First-principles data

(010)-oriented HgZn$_{2}$O$_{3}$ surface in Fdd2, 10.2 Å slab by PET-OMat-S (machine-learned potential) => E$_{surf}$ 0.50 J/m2
(110)-oriented MgRhCoSi surface in F-43m, 6.2 Å slab by DFT (LDA) (remark: doubtful: it includes the strain energy of another functional's geometry) => E$_{surf}$ 1.76 J/m2
(101)-oriented CuAu-type NbIr surface, 6.9 Å slab by rVV10 (remark: doubtful: it includes the strain energy of another functional's geometry) => E$_{surf}$ 2.59 J/m2
(100)-oriented TiIrAl$_{2}$ surface in I-4m2, 11.7 Å slab by vdW-DF-cx (remark: doubtful: it includes the strain energy of another functional's geometry) => E$_{surf}$ 2.24 J/m2
(110)-oriented MgNi$_{2}$Al surface in P4/mmm, 8.1 Å slab by mBEEF (remark: doubtful: it includes the strain energy of another functional's geometry) => E$_{surf}$ 1.60 J/m2
(10-10)-oriented Ti$_{6}$Al$_{2}$O surface in P-3m1, 9.9 Å slab by DFT (LDA) (remark: doubtful: it includes the strain energy of another functional's geometry) => E$_{surf}$ 2.18 J/m2
(100)-oriented Ni$_{5}$Ge surface in C2/m, 7.4 Å slab by PET-OMat-S (machine-learned potential) => E$_{surf}$ 2.22 J/m2
(010)-oriented Ca$_{6}$SeTe$_{5}$ surface in C2/m, 6.6 Å slab by DFT-r2SCAN => E$_{surf}$ 0.71 J/m2
(11-20)-oriented BaPdCuGa surface in R3m, 8.7 Å slab by DFT-PBEsol => E$_{surf}$ 0.91 J/m2
(11-20)-oriented SnGe$_{8}$C surface in R3m, 3.9 Å slab by DFT-HSE06 (remark: doubtful: it includes the strain energy of another functional's geometry) => E$_{surf}$ 0.59 J/m2
(11-20)-oriented BaCaAg$_{2}$Zn$_{2}$ surface in P-3m1, 4.7 Å slab by DFT-PBEsol => E$_{surf}$ 0.79 J/m2
Hf2TiSiC4 in P3m1, (11-20) surface, 8.5 Å film by MACE-MPA-0 (machine-learned potential) => E$_{surf}$ 1.49 J/m2
(100)-oriented SrCu$_{3}$Ge$_{2}$ surface in C2/m, 7.1 Å slab by r²SCAN+D3(BJ)+SOC (remark: doubtful: it includes the strain energy of another functional's geometry) => E$_{surf}$ 1.30 J/m2
MgSnF6 in R-3, (11-20) surface, 10.6 Å film by DFT-HSE06 => E$_{surf}$ 0.73 J/m2
(110)-oriented orthorhombic PtGe surface, 7.8 Å slab by r²SCAN+SOC (remark: doubtful: it includes the strain energy of another functional's geometry) => E$_{surf}$ 1.30 J/m2
(110)-oriented NiAu$_{3}$ surface in P4/mmm, 8.2 Å slab by DFT-PBEsol => E$_{surf}$ 1.45 J/m2